Q: What does optB88-vdW give for a β-silicon nitride(0001) slab (4.4 Å film)?
A: The electron affinity (EA) is 4.8 eV.
When Si3N4 (amorphous) is measured, the electron affinity is 2.1 eV.

Task: estimate the LDA result for a sheet of 3R-MoS2 [R3m] (2 layers) (remark: doubtful).
Answer: electron affinity (EA) 4.5 eV
Experiment gives MoS2 (P63/mmc) an electron affinity of 4 eV.

Task: estimate the HSE result for a sheet of Ga6Te3Se2S (remark: doubtful).
Answer: electron affinity (EA) 3.5 eV

Task: estimate the r²SCAN result for the (11-20) surface of Zn4S3Te [P3m1] (3.9 Å film).
Answer: electron affinity (EA) 2.8 eV

Q: What does GGA-PBEsol give for the (100) surface of Tl2ZnGeSe4 [I-42m] (11.9 Å film)?
A: The electron affinity (EA) is 5.0 eV.

Q: What does PW91 give for a Sn4PbS3Te2(11-20) slab [R3m] (4.3 Å film)?
A: The electron affinity (EA) is 3.4 eV.

Q: What does GGA-PBE give for a FePtGeSi(100) slab [P21] (4.7 Å film) (remark: doubtful)?
A: The electron affinity (EA) is 4.8 eV.

Task: estimate the GGA-PBE result for the (110) surface of cubic CsO4Cl [F-43m] (11.4 Å film) (remark: doubtful: the cells may differ in a second way, such as a distortion that only some of them made, so their differences needn't come from the stated change).
Answer: electron affinity (EA) 1.8 eV

Task: estimate the GGA-PBEsol result for the (100) surface plane of barium cadmium arsenide (Ba2CdAs2) [Cmc21] (4.6 Å film).
Answer: electron affinity (EA) 1.6 eV

Task: estimate the GGA-PBE result for an ordered Sc0.5In0.5N(010) slab [Pmmn] (4.6 Å film).
Answer: electron affinity (EA) 3.0 eV

Task: estimate the AM05 result for the (010) surface of Sc2In2AlN5 [Imm2] (6.9 Å film).
Answer: electron affinity (EA) 3.1 eV

Task: estimate the HSE06@PBE result for a (110) film of GaP (about 10 Å thick).
Answer: electron affinity (EA) 4.2 eV

Task: estimate the PBE+D3 result for a sheet of ordered BiOCl0.75Br0.25 [Amm2] (2 layers).
Answer: electron affinity (EA) 4.8 eV

Task: estimate the revPBE result for a neutral Te vacancy (6-fold site) in a sheet of Sb2SSeTe (20-atom cell) (remark: doubtful).
Answer: electron affinity (EA) 4.4 eV

Task: estimate the WC result for the (11-20) surface of Ca2F3Cl [R3m] (7.8 Å film).
Answer: electron affinity (EA) 0.8 eV

Task: estimate the LDA result for a (110) film of HgTe (about 12 Å thick, with Se for the outermost Te).
Answer: electron affinity (EA) 5.1 eV